Relaxed structures from a DFT study of interstitial Cr in Ga3AlAs4 (P-43m)

They can include metastable forms and reference structures, such as a clean host or a free molecule. Learned potentials proposed many of the starting structures, and made any amorphous part.

A periodic cell (Al6As24CrGa18, charge +4, atomic moments summing to 2.1 μB), relaxed in r2SCAN with forces of up to 0.13 eV/Å left:
49
Lattice="-5.6712 -5.6712 5.6712 -5.6712 5.6712 5.6712 -5.6712 0 -11.3425" pbc="T T T"
As -7.174 1.369 -7.072
Ga -8.508 -2.849 -5.836
Al -5.616 0.062 -5.744
Ga -8.556 2.84 -5.687
As -7.114 -1.444 -4.255
As -9.968 1.421 -4.29
As -9.933 -4.252 -4.245
As -4.282 1.375 -4.204
Cr -8.513 -2.858 -2.856
Ga -11.363 2.835 -2.872
Ga -11.532 -2.851 -2.834
Ga -2.815 -0.026 -2.831
Ga -8.521 0.138 -2.849
Ga -5.677 2.836 -2.824
As -12.756 1.374 -1.491
As -7.112 -4.253 -1.445
As -9.923 -1.458 -1.441
As -4.229 -1.414 -1.398
As -7.07 1.418 -1.407
As -9.963 4.2 -1.403
Al -5.671 -0.017 -0.007
Al -11.413 0.059 0.043
Ga -8.478 2.84 -0.012
Ga -8.522 -2.854 0.14
As -12.744 -1.471 1.376
As -7.063 -1.418 1.425
As -1.436 -1.413 1.424
As -9.864 1.374 1.376
As -4.281 1.41 1.405
As -7.099 4.26 1.405
Ga -5.682 -2.873 2.822
Ga -14.191 -0.153 2.82
Ga -8.485 -0.02 2.843
Ga -2.883 -0.021 2.8
Ga -11.183 2.821 2.811
Ga -5.684 2.821 2.82
As -7.112 -4.23 4.246
As -9.929 -1.415 4.223
As -4.301 -1.419 4.222
As -7.082 1.407 4.239
Al -5.77 5.606 5.584
Ga -8.553 -2.861 5.664
Al -11.261 -0.064 5.732
Al -5.693 -0.015 5.653
Ga -8.478 2.811 5.651
As -7.134 -1.414 7.043
As -9.922 1.442 7.071
Ga -8.549 -0.026 8.472
As -9.936 -1.413 9.911

A periodic cell (Al6As24CrGa18, charge +2, atomic moments summing to 3.4 μB), relaxed in r2SCAN:
49
Lattice="-5.6712 -5.6712 5.6712 -5.6712 5.6712 5.6712 -5.6712 0 -11.3425" pbc="T T T"
As -7.12 1.403 -7.079
Ga -8.693 -2.755 -5.774
Al -5.691 -0.004 -5.68
Ga -8.549 2.843 -5.698
As -10.004 -4.276 -4.266
As -7.096 -1.476 -4.272
As -9.935 1.408 -4.257
As -4.26 1.408 -4.288
As -12.777 4.232 -4.233
Ga -8.509 -0.009 -2.862
Ga -2.817 0.012 -2.878
Ga -11.415 -2.849 -2.848
Ga -11.364 2.806 -2.833
As -9.89 -1.488 -1.504
As -7.074 1.402 -1.468
As -4.177 -1.371 -1.379
As -12.8 1.394 -1.369
As -9.984 4.174 -1.359
Al -11.222 -0.096 -0.098
Ga -8.506 -2.859 -0.039
Al -5.676 0.008 -0.016
Ga -8.45 2.813 -0.02
As -12.766 -1.386 1.396
As -7.09 -1.439 1.364
Cr -12.804 1.425 1.419
As -9.879 1.387 1.385
As -4.263 1.419 1.394
As -7.078 4.257 1.386
Ga -5.709 -2.869 2.792
Ga -11.316 -2.828 2.822
Ga -8.485 -0.048 2.825
Ga -2.851 0.015 2.808
Ga -5.684 2.818 2.808
Ga -14.341 -0.114 2.898
Ga -11.167 2.907 2.886
As -7.099 -4.259 4.241
As -9.904 -1.438 4.23
As -4.35 -1.361 4.175
As -12.742 1.402 4.175
As -7.103 1.413 4.224
As -4.3 4.23 4.244
Al -11.313 -0.035 5.628
Al -5.721 5.627 5.644
Ga -8.513 -2.847 5.658
Al -5.714 0.019 5.674
Ga -8.488 2.799 5.682
As -7.117 -1.412 7.085
As -9.937 1.406 7.073
Ga -8.567 -0.044 8.511

A periodic cell (Al6As24CrGa18, atomic moments summing to 3.5 μB), relaxed in r2SCAN with forces of up to 0.15 eV/Å left:
49
Lattice="-5.6712 -5.6712 5.6712 -5.6712 5.6712 5.6712 -5.6712 0 -11.3425" pbc="T T T"
Ga -8.501 -0.001 -8.509
As -7.087 1.423 -7.101
Ga -8.526 -2.809 -5.687
Al -11.344 0.011 -5.666
Al -5.618 0.049 -5.722
Ga -8.512 2.828 -5.678
As -9.968 -4.326 -4.288
As -7.026 -1.352 -4.307
As -9.93 1.418 -4.257
Ga -11.373 -2.811 -2.851
Cr -8.507 -2.846 -2.839
Ga -5.64 -2.813 -2.824
Ga -14.18 0.006 -2.829
Ga -8.506 0.024 -2.835
Ga -2.83 0.005 -2.847
Ga -11.349 2.833 -2.838
As -9.989 -1.351 -1.365
As -4.243 -1.4 -1.408
As -12.776 1.431 -1.412
As -7.079 1.419 -1.416
As -9.93 4.232 -1.407
Ga -8.487 -2.809 0.011
Al -5.668 0.01 -0.005
Ga -8.499 2.831 0.003
Al -11.396 0.048 0.053
As -9.905 -4.24 1.41
As -12.756 -1.441 1.41
As -7.073 -1.402 1.415
As -9.921 1.424 1.426
As -4.249 1.412 1.417
As -7.087 4.238 1.427
Ga -11.333 -2.838 2.836
Ga -5.67 -2.838 2.836
Ga -14.178 -0.085 2.834
Ga -8.509 0 2.834
Ga -5.67 2.809 2.835
As -7.09 -4.247 4.246
As -4.249 4.238 4.241
As -9.913 -1.428 4.251
As -4.266 -1.399 4.254
As -12.714 1.345 4.284
As -7.092 1.412 4.255
Al -5.711 5.622 5.626
Ga -8.507 -2.852 5.674
Al -11.301 -0.047 5.714
Ga -8.507 2.821 5.666
As -7.098 -1.402 7.076
As -9.923 1.426 7.097
As -7.097 4.241 7.089

A periodic cell (Al6As24CrGa18, charge -2, atomic moments summing to 2 μB), relaxed in r2SCAN with forces of up to 0.16 eV/Å left:
49
Lattice="-5.6712 -5.6712 5.6712 -5.6712 5.6712 5.6712 -5.6712 0 -11.3425" pbc="T T T"
Ga -8.474 -0.027 -8.533
As -9.902 -1.42 -7.099
As -7.06 1.409 -7.144
As -9.888 4.214 -7.114
Ga -8.467 -2.91 -5.775
Al -11.31 -0.004 -5.675
Al -5.629 0.019 -5.724
Ga -8.479 2.771 -5.707
As -10.102 -4.313 -4.308
As -7.057 -1.236 -4.291
As -9.905 1.414 -4.265
Cr -7.987 -3.37 -3.374
Ga -2.824 -0.029 -2.88
Ga -11.319 2.834 -2.866
Ga -5.639 2.775 -2.852
Ga -11.307 -2.801 -2.845
Ga -8.518 -0.015 -2.81
As -12.722 1.364 -1.529
As -9.953 -1.377 -1.384
As -4.24 -1.416 -1.431
As -7.068 1.41 -1.416
As -9.904 4.247 -1.435
Ga -8.505 -2.802 -0.02
Al -5.649 -0.002 -0.013
Ga -8.483 2.828 -0.017
Al -12.159 0.822 0.821
As -9.887 -4.265 1.39
As -12.695 -1.54 1.354
As -7.036 -1.431 1.408
As -9.82 1.384 1.415
As -4.221 1.403 1.397
As -7.051 4.215 1.417
Ga -5.636 -2.849 2.824
Ga -14.115 -0.115 2.761
Ga -8.447 -0.032 2.823
Ga -11.261 2.793 2.797
Ga -5.646 2.794 2.826
As -7.082 -4.281 4.203
As -9.895 -1.45 4.223
As -7.064 1.394 4.254
As -12.722 1.372 4.421
Ga -8.471 -2.864 5.638
Ga -8.517 2.804 5.642
Al -5.69 5.606 5.598
Al -11.293 -0.058 5.672
As -7.072 -1.43 7.038
As -7.096 4.211 7.045
As -9.91 1.388 7.081
Ga -8.486 -0.033 8.459

A periodic cell (Al6As24CrGa18, charge -2, atomic moments summing to 3.5 μB), relaxed in r2SCAN with forces of up to 0.11 eV/Å left:
49
Lattice="-5.6712 -5.6712 5.6712 -5.6712 5.6712 5.6712 -5.6712 0 -11.3425" pbc="T T T"
As -7.077 1.422 -7.103
Ga -8.534 -2.822 -5.696
Al -5.624 0.05 -5.717
Ga -8.498 2.823 -5.684
As -9.984 -4.317 -4.312
As -7.057 -1.348 -4.302
As -9.947 1.439 -4.272
Ga -11.36 -2.818 -2.85
Cr -8.491 -2.896 -2.793
Ga -14.179 0 -2.827
Ga -2.829 0 -2.842
Ga -8.515 0.082 -2.839
Ga -11.359 2.831 -2.837
As -4.264 -1.396 -1.415
As -9.985 -1.324 -1.379
As -12.772 1.43 -1.404
As -7.074 1.439 -1.406
As -9.932 4.23 -1.413
Ga -8.49 -2.845 -0.012
Al -5.666 0.004 0.005
Ga -8.509 2.83 0.011
Al -11.394 0.064 0.056
As -9.909 -4.246 1.405
As -12.75 -1.442 1.411
As -7.085 -1.407 1.403
As -1.437 -1.421 1.413
As -9.929 1.424 1.433
As -4.245 1.409 1.407
As -7.086 4.241 1.436
Ga -11.322 -2.842 2.832
Ga -5.674 -2.821 2.827
Ga -14.168 -0.054 2.837
Ga -8.504 -0.011 2.835
Ga -2.837 0.001 2.83
Ga -5.662 2.824 2.831
Ga -11.336 2.828 2.851
As -7.082 -4.261 4.241
As -7.094 1.416 4.247
As -4.25 4.242 4.242
As -9.901 -1.431 4.258
As -4.279 -1.385 4.251
As -12.667 1.306 4.327
Al -5.723 5.602 5.613
Ga -8.487 -2.839 5.671
Al -5.691 0.013 5.664
Ga -8.517 2.846 5.655
Al -11.262 -0.083 5.751
As -7.092 -1.392 7.079
As -9.911 1.423 7.1

A periodic cell (Al6As24CrGa18, charge -4), relaxed in r2SCAN with forces of up to 0.22 eV/Å left:
49
Lattice="-5.6712 -5.6712 5.6712 -5.6712 5.6712 5.6712 -5.6712 0 -11.3425" pbc="T T T"
As -9.803 -1.441 -7.124
As -7.061 1.212 -7.143
Ga -8.48 2.489 -5.672
Ga -8.352 -2.835 -5.642
Al -5.613 -0.029 -5.648
As -10.178 -3.934 -4.316
As -7.057 -1.345 -4.188
As -10.024 1.32 -4.197
Ga -2.84 0.011 -2.893
Ga -5.678 -2.822 -2.795
Ga -8.568 -0.015 -2.767
Ga -11.387 2.877 -2.798
Ga -11.406 -2.762 -2.641
As -12.727 1.211 -1.604
As -7.114 -4.203 -1.359
As -4.235 -1.378 -1.406
As -7.111 1.41 -1.372
As -9.871 4.294 -1.44
As -9.992 -1.32 -1.247
As -15.045 -1.193 -1.174
Al -5.654 0.031 0.044
Al -16.847 0.051 -0.001
Ga -8.511 2.857 0.025
Ga -8.516 -2.784 0.052
Al -11.543 0.075 0.187
Cr -14.075 0.408 0.388
As -9.955 -4.202 1.443
As -12.903 -1.617 1.366
As -4.269 1.482 1.436
As -7.076 4.26 1.421
As -7.057 -1.403 1.469
As -9.931 1.434 1.455
Ga -2.819 -0.056 2.674
Ga -14.226 0.173 2.772
Ga -11.41 -2.768 2.874
Ga -5.616 -2.846 2.859
Ga -8.492 0.032 2.865
Ga -5.517 3.092 3.069
As -7.033 -4.333 4.196
As -7.021 1.396 4.247
As -9.929 -1.403 4.268
Ga -8.489 -2.932 5.591
Al -5.626 -0.098 5.622
Ga -8.462 2.821 5.604
Al -11.381 0.022 5.659
As -7.031 -1.551 6.954
As -9.946 1.453 6.999
As -7.014 4.25 6.958
Ga -8.441 -0.048 8.2

A periodic cell (Al6As24CrGa18, charge -4, atomic moments summing to 3.2 μB), relaxed in r2SCAN with forces of up to 0.10 eV/Å left:
49
Lattice="-5.6712 -5.6712 5.6712 -5.6712 5.6712 5.6712 -5.6712 0 -11.3425" pbc="T T T"
As -7.073 1.401 -7.133
Ga -8.508 2.828 -5.755
Al -11.323 -5.661 -5.664
Ga -8.507 -2.831 -5.717
Al -5.64 0.048 -5.683
As -7.081 -1.386 -4.302
As -9.93 1.445 -4.302
As -12.738 4.255 -4.267
As -9.885 -4.25 -4.23
Ga -11.419 -2.789 -2.912
Ga -5.675 2.8 -2.86
Ga -8.55 0.042 -2.838
Ga -2.821 -0.021 -2.812
Ga -11.339 2.825 -2.832
Cr -8.376 -2.703 -2.418
As -10.151 -1.284 -1.465
As -4.267 -1.407 -1.396
As -12.776 1.416 -1.432
As -7.076 1.387 -1.429
As -9.942 4.261 -1.414
Ga -8.485 2.833 -0.052
Ga -8.452 -2.828 0.023
Al -5.683 -0.004 0.015
Al -11.407 0.059 0.054
As -9.888 -4.268 1.42
As -12.762 -1.477 1.363
As -9.899 1.437 1.381
As -4.249 1.396 1.413
As -7.104 4.215 1.435
As -7.083 -1.374 1.461
Ga -5.684 -2.819 2.848
Ga -14.133 -0.088 2.828
Ga -2.837 -0.038 2.821
Ga -11.292 2.834 2.824
Ga -5.673 2.809 2.837
Ga -8.536 0.015 2.852
As -9.943 -1.444 4.245
As -12.568 1.2 4.192
As -7.07 -4.261 4.273
As -4.279 -1.409 4.259
As -7.099 1.41 4.264
Ga -8.532 -2.855 5.636
Al -5.689 0 5.668
Ga -8.502 2.843 5.671
Al -11.29 -0.089 5.755
As -7.16 -1.387 7.019
As -9.935 1.435 7.094
Ga -8.519 0.018 8.498
As -9.953 -1.391 9.908

A periodic cell (Al6As24CrGa18, charge +6), relaxed in r2SCAN with forces of up to 0.18 eV/Å left:
49
Lattice="-5.6712 -5.6712 5.6712 -5.6712 5.6712 5.6712 -5.6712 0 -11.3425" pbc="T T T"
As -7.066 1.366 -7.122
Ga -8.509 -2.642 -5.672
Ga -8.501 2.68 -5.679
Al -5.669 0.019 -5.641
As -9.861 -4.32 -4.298
As -7.047 -1.409 -4.217
As -9.939 1.368 -4.228
Ga -11.206 2.987 -2.98
Ga -8.461 0.013 -2.831
Ga -2.866 -0.021 -2.824
Ga -11.461 -2.691 -2.708
Ga -5.476 2.696 -2.683
As -15.541 -1.377 -1.369
As -9.837 -1.441 -1.435
As -4.268 -1.409 -1.421
As -12.823 1.364 -1.37
As -7.094 1.435 -1.42
As -9.948 4.228 -1.354
Ga -8.458 -2.845 0.03
Cr -14.172 0.026 -0.004
Al -11.169 -0.016 0.011
Al -5.671 -0.003 -0.004
Al -0.172 -0.018 -0.019
Ga -8.482 2.812 0.018
As -9.893 -4.251 1.388
As -12.818 -1.375 1.372
As -7.071 -1.409 1.415
As -1.5 -1.444 1.436
As -4.241 1.432 1.411
As -7.113 4.292 1.41
As -9.892 1.435 1.454
Ga -5.851 2.698 2.676
Ga -5.7 -2.835 2.823
Ga -8.469 -0.019 2.821
Ga -2.879 0.011 2.827
Ga -11.311 2.835 2.839
Ga -14.147 -0.017 3.027
As -7.114 -4.236 4.212
As -4.297 -1.408 4.214
As -9.892 -1.379 4.261
As -12.701 1.449 4.273
As -7.111 1.428 4.28
Ga -8.523 -2.86 5.647
Al -5.671 0.022 5.638
Ga -8.551 2.829 5.636
Al -11.339 -0.031 5.67
As -7.064 -1.44 7.022
As -9.976 1.449 7.067
Ga -8.531 -0.019 8.316

A periodic cell (Al6As24CrGa18, charge +6, atomic moments summing to 3.2 μB), relaxed in r2SCAN:
49
Lattice="-5.6712 -5.6712 5.6712 -5.6712 5.6712 5.6712 -5.6712 0 -11.3425" pbc="T T T"
As -7.088 1.401 -7.106
Ga -8.51 -2.687 -5.666
Al -5.687 0.013 -5.653
Ga -8.517 2.72 -5.661
As -9.928 -4.247 -4.245
As -7.074 -1.382 -4.218
As -9.941 1.389 -4.225
Ga -11.245 2.942 -2.935
Ga -5.679 -2.824 -2.841
Ga -8.483 0.014 -2.823
Ga -2.867 0.003 -2.832
Ga -11.44 -2.725 -2.726
Ga -5.57 2.754 -2.727
As -7.07 -4.231 -1.391
As -15.604 -1.399 -1.396
As -9.871 -1.415 -1.419
As -4.277 -1.407 -1.4
As -12.773 1.431 -1.404
As -7.121 1.442 -1.395
As -9.949 4.249 -1.356
Ga -8.477 -2.832 0.016
Cr -14.187 0.018 0.006
Al -11.22 0.015 0.01
Al -5.681 0.015 0.005
Al -0.142 0.013 0.014
Ga -8.504 2.83 0.027
As -9.926 -4.228 1.406
As -12.779 -1.399 1.421
As -7.094 -1.412 1.438
As -1.491 -1.429 1.439
As -4.256 1.443 1.422
As -7.123 4.289 1.43
As -9.905 1.442 1.474
Ga -5.67 -2.828 2.845
Ga -8.484 -0.006 2.837
Ga -2.867 0.007 2.838
Ga -5.795 2.753 2.752
Ga -14.191 0.011 2.976
As -7.135 -4.23 4.235
As -4.289 -1.384 4.241
As -9.925 -1.379 4.276
As -7.112 1.429 4.298
Ga -8.523 -2.836 5.657
Al -11.35 0 5.681
Al -5.673 0.011 5.667
Ga -8.55 2.83 5.657
As -7.087 -1.421 7.051
As -9.97 1.44 7.089
Ga -8.51 0.011 8.384

A periodic cell (Al6As24CrGa18, charge -3, atomic moments summing to 2.4 μB), relaxed in r2SCAN with forces of up to 0.13 eV/Å left:
49
Lattice="-5.6712 -5.6712 5.6712 -5.6712 5.6712 5.6712 -5.6712 0 -11.3425" pbc="T T T"
As -9.893 -1.42 -7.093
As -7.053 1.406 -7.144
As -9.888 4.219 -7.108
Ga -8.441 -2.93 -5.783
Al -11.309 -0.007 -5.682
Al -5.642 0.014 -5.711
Ga -8.474 2.758 -5.709
As -10.115 -4.313 -4.308
As -7.074 -1.234 -4.268
As -9.912 1.421 -4.266
Cr -7.99 -3.4 -3.385
Ga -2.827 -0.027 -2.88
Ga -11.326 2.828 -2.866
Ga -5.635 2.767 -2.854
Ga -11.295 -2.797 -2.841
Ga -8.525 0.012 -2.799
As -12.705 1.333 -1.54
As -4.249 -1.413 -1.435
As -9.972 -1.347 -1.372
As -7.065 1.421 -1.405
As -9.915 4.233 -1.422
As -7.057 -4.29 -1.241
Ga -8.513 -2.787 -0.033
Al -5.646 -0.004 -0.008
Ga -8.482 2.827 -0.005
Al -12.156 0.813 0.819
As -9.888 -4.264 1.379
As -12.691 -1.555 1.351
As -7.029 -1.429 1.408
As -9.812 1.365 1.41
As -4.222 1.405 1.396
As -7.049 4.23 1.419
Ga -5.631 -2.837 2.825
Ga -14.119 -0.127 2.764
Ga -8.432 -0.041 2.829
Ga -2.808 -0.024 2.806
Ga -11.264 2.783 2.782
Ga -5.643 2.812 2.824
As -7.083 -4.283 4.195
As -9.895 -1.443 4.225
As -7.059 1.399 4.255
Ga -8.469 -2.856 5.632
Ga -8.517 2.821 5.64
Al -5.701 5.609 5.592
Al -11.288 -0.05 5.676
As -7.07 -1.43 7.03
As -7.097 4.22 7.044
As -9.903 1.389 7.08
Ga -8.489 -0.048 8.447

A periodic cell (Al6As24CrGa18, charge -1, atomic moments summing to 3.2 μB), relaxed in r2SCAN:
49
Lattice="-5.6712 -5.6712 5.6712 -5.6712 5.6712 5.6712 -5.6712 0 -11.3425" pbc="T T T"
As -7.093 1.418 -7.097
Ga -8.52 -2.825 -5.697
Al -5.62 0.052 -5.72
Ga -8.514 2.823 -5.676
As -9.981 -4.315 -4.3
As -7.023 -1.353 -4.315
As -9.937 1.416 -4.261
Ga -11.377 -2.827 -2.841
Cr -8.507 -2.81 -2.826
Ga -14.18 -0.002 -2.831
Ga -8.507 0.045 -2.836
Ga -2.829 -0.003 -2.845
Ga -11.348 2.831 -2.84
As -4.25 -1.404 -1.414
As -9.998 -1.343 -1.358
As -12.773 1.426 -1.417
As -7.075 1.416 -1.412
As -9.927 4.233 -1.411
Ga -8.497 -2.826 0.017
Al -5.663 0.001 0.001
Ga -8.497 2.826 0
Al -11.397 0.055 0.055
As -9.911 -4.247 1.417
As -12.759 -1.44 1.413
As -7.078 -1.405 1.413
As -9.916 1.419 1.425
As -4.247 1.417 1.409
As -7.085 4.24 1.428
Ga -11.333 -2.839 2.839
Ga -5.669 -2.83 2.833
Ga -14.177 -0.06 2.835
Ga -8.501 -0.004 2.838
Ga -2.837 -0.002 2.828
Ga -11.309 2.837 2.84
Ga -5.665 2.819 2.832
As -7.087 -4.253 4.24
As -4.252 4.241 4.243
As -9.91 -1.425 4.254
As -4.266 -1.399 4.255
As -12.699 1.346 4.301
As -7.089 1.42 4.256
Al -5.716 5.62 5.622
Ga -8.495 -2.843 5.666
Al -11.292 -0.053 5.721
Al -5.68 0.004 5.67
Ga -8.513 2.833 5.666
As -7.094 -1.406 7.081
As -9.918 1.422 7.097
As -7.098 4.245 7.087

A periodic cell (Al6As24CrGa18, charge +1, atomic moments summing to 4 μB), relaxed in r2SCAN:
49
Lattice="-5.6712 -5.6712 5.6712 -5.6712 5.6712 5.6712 -5.6712 0 -11.3425" pbc="T T T"
As -7.105 1.407 -7.107
Ga -8.615 -2.752 -5.79
Al -5.689 0.014 -5.682
Ga -8.531 2.825 -5.704
As -9.952 -4.277 -4.274
As -7.102 -1.411 -4.275
As -9.937 1.408 -4.276
As -4.257 1.407 -4.271
Ga -11.375 -2.856 -2.864
Ga -8.513 0.014 -2.859
Ga -2.823 0.005 -2.864
Ga -11.367 2.808 -2.866
Ga -5.588 -2.764 -2.773
Ga -5.663 2.826 -2.848
As -9.887 -1.477 -1.488
As -4.211 -1.383 -1.386
As -12.777 1.389 -1.438
As -7.09 1.41 -1.439
As -9.988 4.18 -1.371
Al -11.269 -0.095 -0.098
Ga -8.504 -2.858 -0.011
Al -5.686 0.008 -0.005
Ga -8.491 2.804 0.004
As -12.764 -1.439 1.393
As -7.096 -1.428 1.389
Cr -12.824 1.414 1.415
As -9.932 1.387 1.404
As -4.262 1.422 1.393
As -7.094 4.243 1.404
Ga -5.699 -2.864 2.798
Ga -8.514 -0.038 2.829
Ga -2.84 0.013 2.795
Ga -5.684 2.818 2.814
Ga -14.281 -0.125 2.914
As -7.089 -4.264 4.24
As -9.93 -1.435 4.243
As -4.322 -1.37 4.179
As -12.762 1.39 4.247
As -7.107 1.409 4.225
As -4.274 4.233 4.228
Ga -8.512 -2.85 5.645
Al -5.684 5.64 5.639
Al -11.334 -0.028 5.66
Al -5.708 0.01 5.663
Ga -8.496 2.808 5.672
As -7.102 -1.431 7.065
As -9.932 1.406 7.073
As -7.098 4.246 7.079
Ga -8.535 -0.036 8.484

A periodic cell (Al6As24CrGa18, charge +3, atomic moments summing to 2.7 μB), relaxed in r2SCAN:
49
Lattice="-5.6712 -5.6712 5.6712 -5.6712 5.6712 5.6712 -5.6712 0 -11.3425" pbc="T T T"
As -7.099 1.405 -7.089
Ga -8.665 -2.727 -5.827
Al -5.683 0.002 -5.676
Ga -8.551 2.842 -5.725
As -9.897 -4.273 -4.272
As -7.103 -1.482 -4.27
As -9.931 1.408 -4.278
As -4.263 1.402 -4.268
As -12.756 4.249 -4.243
Ga -11.375 -2.855 -2.853
Ga -8.523 0 -2.865
Ga -2.81 0.014 -2.856
Ga -11.356 2.806 -2.86
Ga -5.527 -2.725 -2.729
As -9.876 -1.491 -1.505
As -7.096 1.407 -1.463
As -4.18 -1.349 -1.352
As -12.803 1.397 -1.39
As -10.004 4.173 -1.365
Al -11.249 -0.117 -0.138
Ga -8.52 -2.862 -0.02
Al -5.693 0.019 -0.002
Ga -8.497 2.808 -0.025
As -12.76 -1.382 1.391
As -7.114 -1.428 1.369
Cr -12.791 1.425 1.42
As -9.979 1.393 1.405
As -4.263 1.424 1.397
As -7.111 4.241 1.393
Ga -5.715 -2.86 2.791
Ga -11.31 -2.829 2.844
Ga -8.527 -0.065 2.841
Ga -2.84 0.02 2.799
Ga -5.697 2.807 2.803
Ga -14.297 -0.151 2.935
As -4.351 -1.345 4.154
As -12.741 1.403 4.193
As -7.13 1.415 4.212
As -4.295 4.22 4.219
As -7.071 -4.259 4.256
As -9.911 -1.451 4.259
Al -5.67 5.621 5.635
Ga -8.498 -2.862 5.665
Al -11.315 -0.052 5.654
Al -5.72 0.022 5.656
Ga -8.484 2.809 5.682
As -7.089 -1.425 7.075
As -9.937 1.414 7.074
Ga -8.564 -0.064 8.485

A periodic cell (Al6As24CrGa18, charge +5, atomic moments summing to 1.4 μB), relaxed in r2SCAN:
49
Lattice="-5.6712 -5.6712 5.6712 -5.6712 5.6712 5.6712 -5.6712 0 -11.3425" pbc="T T T"
As -7.181 1.371 -7.081
Ga -8.528 -2.874 -5.851
Al -5.609 0.063 -5.772
Ga -8.549 2.84 -5.684
As -9.968 1.435 -4.29
As -9.932 -4.26 -4.238
As -7.108 -1.446 -4.249
As -4.292 1.37 -4.211
Cr -8.518 -2.836 -2.855
Ga -8.523 0.16 -2.853
Ga -11.363 2.835 -2.874
Ga -11.545 -2.858 -2.842
Ga -2.806 -0.027 -2.826
Ga -5.678 2.833 -2.823
As -7.112 -4.258 -1.452
As -12.748 1.373 -1.483
As -9.93 -1.459 -1.441
As -4.232 -1.41 -1.4
As -7.073 1.43 -1.407
As -9.955 4.192 -1.411
Al -5.679 -0.011 -0.011
Ga -8.486 2.838 -0.007
Al -11.421 0.062 0.069
Ga -8.508 -2.878 0.154
As -12.749 -1.475 1.385
As -7.064 -1.416 1.425
As -1.442 -1.412 1.432
As -9.855 1.372 1.388
As -4.281 1.423 1.399
As -7.104 4.264 1.398
Ga -5.68 -2.886 2.819
Ga -14.186 -0.161 2.824
Ga -2.892 -0.019 2.793
Ga -11.168 2.814 2.814
Ga -5.682 2.836 2.82
Ga -8.472 -0.021 2.853
As -7.109 -4.232 4.243
As -9.924 -1.414 4.214
As -4.304 -1.414 4.219
As -7.081 1.424 4.241
Al -5.78 5.593 5.581
Ga -8.555 -2.858 5.66
Al -11.252 -0.076 5.73
Al -5.689 -0.008 5.655
Ga -8.48 2.813 5.652
As -7.132 -1.41 7.044
As -9.921 1.436 7.073
Ga -8.554 -0.029 8.472
As -9.929 -1.411 9.918

A periodic cell (Al6As24CrGa18, charge +2, atomic moments summing to 3.3 μB), relaxed in r2SCAN:
49
Lattice="-5.6712 -5.6712 5.6712 -5.6712 5.6712 5.6712 -5.6712 0 -11.3425" pbc="T T T"
As -7.063 1.453 -7.098
Ga -8.503 -2.804 -5.661
Al -11.333 -0.048 -5.674
Al -5.658 0.041 -5.667
Cr -11.312 2.847 -5.699
Ga -8.414 2.87 -5.658
As -7.064 -1.397 -4.275
As -9.901 -4.209 -4.236
As -9.879 1.416 -4.218
Ga -2.845 0.041 -2.853
Ga -14.101 0.106 -2.898
Ga -11.325 -2.798 -2.842
Ga -5.667 -2.81 -2.832
Ga -8.419 -0.071 -2.764
Ga -11.329 2.881 -2.772
As -7.081 -4.214 -1.423
As -9.934 -1.394 -1.404
As -4.268 -1.359 -1.44
As -12.749 1.459 -1.4
As -7.087 1.464 -1.424
As -9.904 4.306 -1.41
Ga -8.501 -2.819 -0.007
Al -11.325 0.041 0.002
Al -5.678 0.039 -0.006
Ga -8.503 2.865 -0.006
As -9.921 -4.212 1.413
As -12.738 -1.36 1.428
As -7.073 -1.394 1.4
As -1.442 -1.321 1.442
As -9.916 1.466 1.418
As -4.253 1.456 1.397
As -7.102 4.306 1.402
Ga -11.338 -2.812 2.823
Ga -5.68 -2.805 2.831
Ga -8.585 -0.07 2.761
Ga -14.161 0.039 2.844
Ga -5.686 2.87 2.76
Ga -2.894 0.098 2.891
As -7.109 -4.206 4.23
As -4.243 -1.409 4.243
As -7.136 1.42 4.222
As -9.947 -1.397 4.267
Al -5.675 -5.541 5.672
Ga -8.508 -2.802 5.652
Al -11.348 0.041 5.662
Ga -8.587 2.893 5.661
As -7.093 -1.406 7.089
As -9.937 1.451 7.088
As -9.895 -1.311 9.893

A periodic cell (Al6As24CrGa18, charge +1, atomic moments summing to 3.9 μB), relaxed in r2SCAN:
49
Lattice="-5.6712 -5.6712 5.6712 -5.6712 5.6712 5.6712 -5.6712 0 -11.3425" pbc="T T T"
As -7.139 1.396 -7.104
Ga -8.561 -2.852 -5.689
Al -5.733 -0.021 -5.691
Ga -8.559 2.799 -5.689
As -9.983 -4.262 -4.279
As -7.156 -1.425 -4.273
As -9.978 1.398 -4.269
As -4.323 1.404 -4.281
Ga -5.734 -2.845 -2.894
Ga -8.567 -0.014 -2.853
Ga -2.819 0.051 -2.924
Ga -11.395 2.811 -2.86
Ga -5.734 2.814 -2.852
Ga -11.394 -2.863 -2.847
Ga -14.163 -0.087 -2.782
As -4.253 -1.37 -1.49
As -9.987 -1.422 -1.444
As -12.801 1.412 -1.421
As -7.149 1.399 -1.441
As -9.995 4.223 -1.423
Ga -8.605 -2.847 -0.028
Cr -5.711 -2.84 -0.03
Al -11.395 -0.016 -0.014
Al -5.724 0.024 -0.017
Al -0.049 -0.015 -0.014
Ga -8.558 2.816 -0.028
As -12.802 -1.45 1.383
As -7.193 -1.378 1.446
As -1.461 -1.421 1.41
As -9.981 1.407 1.391
As -4.296 1.4 1.407
As -7.135 4.218 1.394
Ga -14.289 -0.085 2.758
Ga -2.883 -0.013 2.822
Ga -5.711 2.817 2.815
Ga -5.711 -2.843 2.852
Ga -8.621 0.047 2.889
As -7.13 -4.262 4.246
As -9.98 -1.457 4.242
As -4.296 -1.421 4.242
As -12.857 1.341 4.191
As -7.118 1.406 4.245
As -4.317 4.223 4.256
Ga -8.557 -2.857 5.662
Al -11.386 -0.058 5.657
Al -5.716 -0.018 5.664
Ga -8.513 2.83 5.658
As -7.124 -1.448 7.063
As -9.923 1.344 7.118
